{"formula": "Mg2Sn3O8", "sg": "P6_3mc", "xc": "r2SCAN", "frequency ω of the strongest infrared-active mode [1/cm]": 446, "intensity of the strongest infrared line [km/mol]": 2864, "total IR intensity [km/mol]": 7897, "highest longitudinal-optic (LO) polar mode frequency [1/cm]": 683}
{"formula": "cobalt manganite (CoMn2O4)", "sg": "I4_1/amd", "xc": "r2SCAN+U and HSE06", "frequency ω of the strongest infrared-active mode [1/cm]": 501, "intensity of the strongest infrared line [km/mol]": 2672, "total IR intensity [km/mol]": 4799, "highest longitudinal-optic (LO) polar mode frequency [1/cm]": 721}
{"formula": "K2MnTe2", "sg": "Ibam", "xc": "r2SCAN+rVV10 and HSE06", "frequency ω of the strongest infrared-active mode [1/cm]": 177, "intensity of the strongest infrared line [km/mol]": 146, "total IR intensity [km/mol]": 484, "highest longitudinal-optic (LO) polar mode frequency [1/cm]": 207}
{"formula": "PtP2S6", "sg": "C2", "xc": "r2SCAN+rVV10 and r2SCAN", "frequency ω of the strongest infrared-active mode [1/cm]": 584, "intensity of the strongest infrared line [km/mol]": 431, "total IR intensity [km/mol]": 1866, "highest longitudinal-optic (LO) polar mode frequency [1/cm]": 601}
{"formula": "europium hydride bromide (EuHBr)", "sg": "P4/nmm", "xc": "r2SCAN and HSE06", "frequency ω of the strongest infrared-active mode [1/cm]": 782, "intensity of the strongest infrared line [km/mol]": 1822, "total IR intensity [km/mol]": 2725, "highest longitudinal-optic (LO) polar mode frequency [1/cm]": 1012}
{"formula": "AgZnFeF6", "sg": "P-31c", "xc": "r2SCAN+U and HSE06", "frequency ω of the strongest infrared-active mode [1/cm]": 357, "intensity of the strongest infrared line [km/mol]": 634, "total IR intensity [km/mol]": 2256, "highest longitudinal-optic (LO) polar mode frequency [1/cm]": 544}
{"formula": "Ge3Si13", "sg": "P1", "xc": "r2SCAN", "frequency ω of the strongest infrared-active mode [1/cm]": 172, "intensity of the strongest infrared line [km/mol]": 0.55, "total IR intensity [km/mol]": 7.14, "highest longitudinal-optic (LO) polar mode frequency [1/cm]": 507}
{"formula": "manganese silicon nitride (MnSiN2)", "sg": "Pna2_1", "xc": "r2SCAN and HSE06", "frequency ω of the strongest infrared-active mode [1/cm]": 708, "intensity of the strongest infrared line [km/mol]": 588, "total IR intensity [km/mol]": 4359, "highest longitudinal-optic (LO) polar mode frequency [1/cm]": 1002}
{"formula": "Ca2NiSbO6", "sg": "P-1", "xc": "r2SCAN+U and HSE06", "frequency ω of the strongest infrared-active mode [1/cm]": 631, "intensity of the strongest infrared line [km/mol]": 798, "total IR intensity [km/mol]": 8189, "highest longitudinal-optic (LO) polar mode frequency [1/cm]": 742}
{"formula": "NiAlCrO4", "sg": "P4_122", "xc": "r2SCAN+U and HSE06", "frequency ω of the strongest infrared-active mode [1/cm]": 666, "intensity of the strongest infrared line [km/mol]": 1291, "total IR intensity [km/mol]": 4853, "highest longitudinal-optic (LO) polar mode frequency [1/cm]": 825}
{"formula": "Mn3Fe4V6O24", "sg": "P-1", "xc": "r2SCAN+U and HSE06", "frequency ω of the strongest infrared-active mode [1/cm]": 680, "intensity of the strongest infrared line [km/mol]": 6889, "total IR intensity [km/mol]": 43766, "highest longitudinal-optic (LO) polar mode frequency [1/cm]": 1011}
{"formula": "cesium europium bromide (CsEuBr3)", "sg": "Pnma", "xc": "r2SCAN+rVV10 and HSE06", "frequency ω of the strongest infrared-active mode [1/cm]": 149, "intensity of the strongest infrared line [km/mol]": 78.3, "total IR intensity [km/mol]": 360, "highest longitudinal-optic (LO) polar mode frequency [1/cm]": 176}
{"formula": "Y4CuO7", "sg": "C2/m", "xc": "r2SCAN and HSE06", "frequency ω of the strongest infrared-active mode [1/cm]": 321, "intensity of the strongest infrared line [km/mol]": 1831, "total IR intensity [km/mol]": 9642, "highest longitudinal-optic (LO) polar mode frequency [1/cm]": 684}
{"formula": "paraelectric hexagonal YMO", "sg": "P6_3/mmc", "xc": "r2SCAN+U and HSE06", "frequency ω of the strongest infrared-active mode [1/cm]": 226, "intensity of the strongest infrared line [km/mol]": 1899, "total IR intensity [km/mol]": 5015, "highest longitudinal-optic (LO) polar mode frequency [1/cm]": 780}
{"formula": "caesium metavanadate (CsVO3)", "sg": "Pbcm", "xc": "r2SCAN", "frequency ω of the strongest infrared-active mode [1/cm]": 687, "intensity of the strongest infrared line [km/mol]": 1587, "total IR intensity [km/mol]": 3427, "highest longitudinal-optic (LO) polar mode frequency [1/cm]": 999}
{"formula": "ScAsS3", "sg": "Pnma", "xc": "r2SCAN+rVV10 and r2SCAN", "frequency ω of the strongest infrared-active mode [1/cm]": 218, "intensity of the strongest infrared line [km/mol]": 601, "total IR intensity [km/mol]": 2667, "highest longitudinal-optic (LO) polar mode frequency [1/cm]": 389}
{"formula": "GeO", "sg": "Pmn21", "xc": "r2SCAN+rVV10 and r2SCAN", "frequency ω of the strongest infrared-active mode [1/cm]": 488, "intensity of the strongest infrared line [km/mol]": 581, "total IR intensity [km/mol]": 1735, "highest longitudinal-optic (LO) polar mode frequency [1/cm]": 705}
{"formula": "Hf2FePdSb2", "sg": "I-42d", "xc": "r2SCAN", "frequency ω of the strongest infrared-active mode [1/cm]": 254, "intensity of the strongest infrared line [km/mol]": 1248, "total IR intensity [km/mol]": 3051, "highest longitudinal-optic (LO) polar mode frequency [1/cm]": 291}
{"formula": "PdGeO4", "sg": "C2/m", "xc": "r2SCAN+rVV10 and r2SCAN", "frequency ω of the strongest infrared-active mode [1/cm]": 438, "intensity of the strongest infrared line [km/mol]": 1351, "total IR intensity [km/mol]": 3799, "highest longitudinal-optic (LO) polar mode frequency [1/cm]": 678}
{"formula": "BaAu2GeSe2S2", "sg": "C2", "xc": "r2SCAN+rVV10 and r2SCAN", "frequency ω of the strongest infrared-active mode [1/cm]": 361, "intensity of the strongest infrared line [km/mol]": 331, "total IR intensity [km/mol]": 1238, "highest longitudinal-optic (LO) polar mode frequency [1/cm]": 378}
{"formula": "Nd4MnOSe6", "sg": "P6_3mc", "xc": "r2SCAN and PBEsol+U", "frequency ω of the strongest infrared-active mode [1/cm]": 381, "intensity of the strongest infrared line [km/mol]": 1431, "total IR intensity [km/mol]": 5660, "highest longitudinal-optic (LO) polar mode frequency [1/cm]": 406}
{"formula": "ScTiTaO6", "sg": "P42nm", "xc": "r2SCAN", "frequency ω of the strongest infrared-active mode [1/cm]": 184, "intensity of the strongest infrared line [km/mol]": 5720, "total IR intensity [km/mol]": 16800, "highest longitudinal-optic (LO) polar mode frequency [1/cm]": 813}
{"formula": "IrSi3P2", "sg": "P1", "xc": "r2SCAN", "frequency ω of the strongest infrared-active mode [1/cm]": 481, "intensity of the strongest infrared line [km/mol]": 203, "total IR intensity [km/mol]": 1587, "highest longitudinal-optic (LO) polar mode frequency [1/cm]": 555}
{"formula": "Y3Sb5O12", "sg": "I-43m", "xc": "r2SCAN", "frequency ω of the strongest infrared-active mode [1/cm]": 442, "intensity of the strongest infrared line [km/mol]": 6834, "total IR intensity [km/mol]": 18458, "highest longitudinal-optic (LO) polar mode frequency [1/cm]": 702}
{"formula": "La2ScGaO6", "sg": "P2_1/c", "xc": "r2SCAN", "frequency ω of the strongest infrared-active mode [1/cm]": 270, "intensity of the strongest infrared line [km/mol]": 1172, "total IR intensity [km/mol]": 9993, "highest longitudinal-optic (LO) polar mode frequency [1/cm]": 655}
{"formula": "BaLa2PdO5", "sg": "P4/mbm", "xc": "r2SCAN", "frequency ω of the strongest infrared-active mode [1/cm]": 548, "intensity of the strongest infrared line [km/mol]": 1612, "total IR intensity [km/mol]": 7591, "highest longitudinal-optic (LO) polar mode frequency [1/cm]": 660}
{"formula": "NiGeO3", "sg": "R-3", "xc": "r2SCAN+U and HSE06", "frequency ω of the strongest infrared-active mode [1/cm]": 499, "intensity of the strongest infrared line [km/mol]": 1205, "total IR intensity [km/mol]": 3329, "highest longitudinal-optic (LO) polar mode frequency [1/cm]": 728}
{"formula": "La3SiO2N3", "sg": "Fmm2", "xc": "r2SCAN", "frequency ω of the strongest infrared-active mode [1/cm]": 829, "intensity of the strongest infrared line [km/mol]": 1685, "total IR intensity [km/mol]": 12320, "highest longitudinal-optic (LO) polar mode frequency [1/cm]": 912}
{"formula": "TeO3", "sg": "R-3c", "xc": "r2SCAN", "frequency ω of the strongest infrared-active mode [1/cm]": 762, "intensity of the strongest infrared line [km/mol]": 1157, "total IR intensity [km/mol]": 3524, "highest longitudinal-optic (LO) polar mode frequency [1/cm]": 873}
{"formula": "SiSeS", "sg": "Ima2", "xc": "r2SCAN+rVV10 and r2SCAN", "frequency ω of the strongest infrared-active mode [1/cm]": 447, "intensity of the strongest infrared line [km/mol]": 668, "total IR intensity [km/mol]": 1045, "highest longitudinal-optic (LO) polar mode frequency [1/cm]": 589}
{"formula": "Ca3Ga2Ge3O12", "sg": "Ia-3d", "xc": "r2SCAN", "frequency ω of the strongest infrared-active mode [1/cm]": 345, "intensity of the strongest infrared line [km/mol]": 2628, "total IR intensity [km/mol]": 12845, "highest longitudinal-optic (LO) polar mode frequency [1/cm]": 800}
{"formula": "Co(VO)2(PO4)2·4H2O", "sg": "P-1", "xc": "r2SCAN+U and HSE06", "frequency ω of the strongest infrared-active mode [1/cm]": 3509, "intensity of the strongest infrared line [km/mol]": 7923, "total IR intensity [km/mol]": 25505, "highest longitudinal-optic (LO) polar mode frequency [1/cm]": 3598}